Simulation summary

We ran AFQMC on Be2GaLiSe4 (I-42m, no. 121) and found that its cohesive energy E_c is 3.761 eV/atom.
When Ba2S2Se (C2/m, no. 12) is calculated with AFQMC, the cohesive energy E_c is 4.351 eV/atom.
When AlKSe2 (I-42d, no. 122) is calculated with AFQMC, the cohesive energy E_c is 3.743 eV/atom.
When BaMgSbH (P3m1) is calculated with AFQMC, the cohesive energy E_c is 3.071 eV/atom.
When KLiO (P4/nmm) is calculated with AFQMC, the cohesive energy E_c is 3.334 eV/atom.
We ran AFQMC on ordered MgSn0.5Si0.5N2 (I-4, no. 82) and found that its cohesive energy E_c is 4.731 eV/atom.
When AsSeBr (P21/m) is calculated with AFQMC, the cohesive energy E_c is 2.611 eV/atom.
When disilicon dinitride oxide (Si2N2O) (Cc, no. 9) is calculated with AFQMC, the cohesive energy E_c is 6.166 eV/atom.
When indium(II) oxide (InO) (I4/mmm, no. 139) is calculated with AFQMC, the cohesive energy E_c is 4.202 eV/atom.
When KBrF2 (C2/m) is calculated with AFQMC, the cohesive energy E_c is 2.816 eV/atom.
We ran AFQMC on GeLiNO (Pmmn, no. 59) and found that its cohesive energy E_c is 4.452 eV/atom.
When ordered Sr0.5Ca0.5Br2 (Cmmm, no. 65) is calculated with AFQMC, the cohesive energy E_c is 3.909 eV/atom.